r2SCAN+rVV10 predicts that the CF3 adsorption complex on clean Ir(111) (molecular adsorbate, areal density 0.98 nm⁻²) has a net Bader charge on the adsorbate of -0.34 e, a work function change on adsorption of 0.36 eV and a magnitude of the adsorbate's Hirshfeld spin moment of 0.00 μB.